First-principles data

We ran HISS on Hg4CdSe2Te3 (I-4m2) and found that its electron effective mass is 0.03 m₀.
When Cd4BrCl7 (Pm) is calculated with HSE06+D3(BJ), the calculated band gap Eg is 4.44 eV.
When Cd4Hg3S6Se (R3m) (at 2 GPa) is calculated with GAM, the mean atomic volume is 26.9 Å³ per atom.
We ran r2SCAN on Nb2MoN3 (P6_3/mmc) and found that its mean atomic volume is 10.4 Å³ per atom.
When Sr2CaIn3Bi6 (C2/m) (+1.5% shear strain between [001] and [010]) is calculated with r2SCAN, the DOS within ~0.4 eV of EF is 0.426 states/eV per atom, the energy difference ΔE with respect to the unstrained lattice is 0.245 meV atom⁻¹ and the shear stress is 0.177 GPa.
When GaInS2Te (Cc) is calculated with PBEsol, the ε(0) is 9.8.
When RhRu2 (I4/mmm) is calculated with r2SCAN, the basal-plane ρλ is 4.138 10⁻¹⁶ Ω m² and the bulk resistivity × MFP, c direction is 6.950 10⁻¹⁶ Ω m².
We ran HSE06 on Ga3Rh6ZrHf2 (Immm) and found that its calculated band gap Eg is 0.00 eV.
When Ag2InAu (P4/mmm) is calculated with r2SCAN, the E_form is -0.03 eV/atom.
When Mg3BAsO3 (P6_3/mmc) is calculated with SevenNet-l3i5 (machine-learned potential), the E_form is -1.84 eV/atom.
When MgSrS2O8 (P-3m1) is calculated with r2SCAN, the mean atomic volume is 13.1 Å³ per atom.
We ran r2SCAN on Mg5CaSe6 (C2/m) and found that its calculated Eg (direct) is 3.216 eV.
We ran PET-OMAD-S (machine-learned potential) on Li2CaPbBr6 (R3) and found that its VRH shear modulus G is 9.17 GPa, its Young's modulus E in the Hill approximation is 24.13 GPa, its C11 is 35.32 GPa, its C12 is 18.51 GPa, its C13 is 15.23 GPa and its C33 is 29.21 GPa.
When ScGaCs2O4 (P2/m) is calculated with r2SCAN+D3(BJ), the mean atomic volume is 15.3 Å³ per atom.
We ran LAK on CoGe2 (Pnnm) (remark: doubtful: it includes the strain energy of another functional's geometry) and found that its relative energy E_rel (reference: I4/mcm structure) is 23.47 meV atom⁻¹.
When W2S3Se (Imm2) is calculated with mBEEF (remark: doubtful: it includes the strain energy of another functional's geometry), the E_form is -0.45 eV/atom.
We ran HSE06 on BaCuSn (P-6m2) (on the lattice of BaAuSn) and found that its lowest optical phonon frequency at Γ (imaginary shown as negative) is 87.17 cm-1.
We ran PET-OMAD-S (machine-learned potential) on BaCaCu2Ga2 (P-3m1) and found that its VRH shear modulus G is 16.92 GPa, its Young's modulus E in the Hill approximation is 45.22 GPa, its C11 is 81.54 GPa, its C12 is 30.55 GPa, its C13 is 32.50 GPa and its C33 is 63.24 GPa.
When CuAg (P4/nmm) is calculated with PBEsol, the mean atomic volume is 14.0 Å³ per atom.
When RbICl2 (P63/mmc) is calculated with optB88-vdW, the C44 is -1.31 GPa.
When SrVNiAs2 (I-4m2) is calculated with r2SCAN, the lowest optical phonon frequency at Γ (imaginary shown as negative) is 91.71 cm-1.
When Pd3Mg2As (R-3m) is calculated with r2SCAN, the ρ is 7.362 g/cm^3, the average nearest-neighbor distance ⟨dNN⟩ is 2.612 angstrom, the cell length a is 5.473 angstrom, the length of lattice vector c is 11.55 angstrom and the average Pd-site bond length (12 nearest neighbors) is 2.839 angstrom.
When Li4NaNBr2 (R-3m) is calculated with r2SCAN, the E_form is -1.17 eV/atom.
We ran HSE06 on Au4SnSiBi4 (Pm) and found that its mean atomic volume is 26.2 Å³ per atom.